Calculated properties

When Pb3Hg3SeTe2S3 in Cm is calculated with r2SCAN, the energy of mixing from Pb3Hg3SeTe5 and Pb3Hg3SeS5 in the Cm structure is 35.62 meV/atom.